Compound; Case; Functional; Remark; Result
an N vacancy near the interface of Si3N4 on GaN(1-100); 1.6 Å into the GaN from interface 2, at a site bonded to 4 Ga; TASK; "one site in one model; the same calculation in HSE06 missed its lab check"; "transition level above valence band of GaN (+1/0) 2.51 eV; transition level above valence band of GaN (0/-1) 2.51 eV"
O interstitial near where Al2SiO5 meets the (0001) face of GaN; 5.4 Å into the GaN from interface 2, the N face, (000-1), of GaN against Al2SiO5, bonded to 4 Ga at charge +2, bonded to 3 Ga at charge -2; HISS; "one site in one model; a metastable level in HSE06; the same calculation in HSE06 missed its lab check"; transition level above valence band of GaN (-1/-2) 2.54 eV
interfacial N dangling bond backed by three Ga, with F added, in SiO2 on the polar faces of GaN; 1.1 Å into the GaN from interface 2, the N face, (000-1), of GaN against SiO2; TASK; "one site in one model; a lower structure may be missing; the passivant doesn't stay bonded at the defect; the defect moves or rebonds away from this site; the same calculation in HSE06 missed its lab check"; transition level above valence band of GaN (-1/-2) 1.74 eV
nitrogen-vacancy–hydrogen complex near the interface of Al2O3-capped GaN(0001); 1.5 Å into the GaN from interface 1, the Ga face, (0001), of GaN against Al2O3; HISS; "one site in one model; a metastable level in HSE06; the passivant doesn't stay bonded at the defect; includes a wider rearrangement of the stack; its depth differs with its charge; the same calculation in HSE06 missed its lab check"; "transition level above valence band of GaN (+4/+3) 3.20 eV; transition level above valence band of GaN (+3/+2) 0.79 eV; transition level above valence band of GaN (+2/+1) 3.99 eV"